First-principles data

[r2SCAN] strontium calcium titanium oxide SrCaTi₂O₆ [I4̄2m, No. 121], (100) surface plane, slab thickness = 10.9 Å: conduction band minimum below the vacuum level = 3.5 eV
[LDA] PAsO4 [Pnma], sheet, 3 layers: conduction band minimum below the vacuum level = 5.0 eV
[PBEsol] MgSiAs2, (11-20) film, about 10 Å thick (on the ordered crystal's own axes): conduction band minimum below the vacuum level = 4.3 eV
[HSEsol] As1 Br2 Pb2 Rb1(112̄0) surface [P6̄m2, No. 187], slab thickness = 6.4 Å: conduction band minimum below the vacuum level = 3.8 eV